Task: estimate the DFT (r2SCAN) result for the Ba₂Pd₇ (10-11) surface (R-3m, No. 166).
Answer: workfunction 2.7 eV

Q: What does DFT (r2SCAN) give for the Zr₄CuSi (001) surface (P4/mcc, No. 124)?
A: The workfunction is 4.1 eV.

Q: What does DFT (PBEsol) give for the Mg₂Al₇ (2-1-11) surface (P-31m, No. 162)?
A: The workfunction is 3.9 eV.

Q: What does DFT (r2SCAN) give for the Pt₅HgP (001) surface (P4/mmm, No. 123)?
A: The workfunction is 5.4 eV.

Task: estimate the DFT (PBEsol) result for the ZrVSi (111) surface (P4/nmm, No. 129).
Answer: workfunction 4.3 eV

Task: estimate the DFT (r2SCAN) result for the Zr₂Be₂Pb (210) surface (P4/mbm, No. 127).
Answer: workfunction 4.4 eV

Q: What does DFT (r2SCAN) give for the Fe₈Ni (60-1) surface (C2/m, No. 12)?
A: The workfunction is 4.9 eV.

Q: What does r²SCAN+rVV10 give for the ScIn (211) surface (P4/mmm, No. 123)?
A: The workfunction is 3.8 eV.

Task: estimate the DFT (r2SCAN) result for the Mn₂FeSn (110) surface (Imm2, No. 44).
Answer: workfunction 4.0 eV

Task: estimate the DFT (r2SCAN) result for the (100) surface of SrPdSi (P213).
Answer: workfunction 3.2 eV

Task: estimate the DFT (r2SCAN) result for the (100) surface of ZrAu3 (Pmmn).
Answer: workfunction 4.7 eV

Task: estimate the r²SCAN+rVV10 result for the Y₃CuSn₂ (001) surface (Pnma, No. 62).
Answer: workfunction 3.7 eV

Task: estimate the DFT (r2SCAN) result for the TaPd₆Ag (112) surface (P4/mmm, No. 123).
Answer: workfunction 4.9 eV

Task: estimate the DFT (r2SCAN) result for the Ga₂₆SbN₂₇ (100) surface (Fm-3m, No. 225).
Answer: workfunction 3.0 eV

Task: estimate the DFT (LDA) result for the HfPtSi (210) surface (Pnma, No. 62).
Answer: workfunction 4.7 eV

Q: What does DFT (r2SCAN) give for the LaTaSi₃ (21-30) surface (P6₃/mmc, No. 194)?
A: The workfunction is 4.1 eV.

Task: estimate the DFT (PBEsol) result for the NbNiB₃ (170) surface (Cmcm, No. 63) (no spin).
Answer: workfunction 4.8 eV

Q: What does DFT (r2SCAN) give for the β-tungsten monoboride (150) surface (Cmcm, No. 63)?
A: The workfunction is 4.7 eV.

Task: estimate the DFT (r2SCAN) result for the Y₃Ru₂Au (001) surface (P4/mmm, No. 123).
Answer: workfunction 4.1 eV

Task: estimate the r²SCAN+D4 result for the Nd₄C₂O (0001) surface (R-3m, No. 166).
Answer: workfunction 3.6 eV

Q: What does DFT (PBEsol) give for the Ti₃SiN₂ (10-10) surface (P6₃/mmc, No. 194)?
A: The workfunction is 3.5 eV.

Task: estimate the DFT (r2SCAN) result for the (101) surface of CeIn2Bi (P4/mmm).
Answer: workfunction 3.4 eV

Q: What does r²SCAN+rVV10 give for the Ti₃NiZn₂ (11-21) surface (P-3m1, No. 164)?
A: The workfunction is 3.9 eV.

Task: estimate the DFT (r2SCAN) result for the Sr₂GaSnN (100) surface (P2₁/m, No. 11).
Answer: workfunction 2.0 eV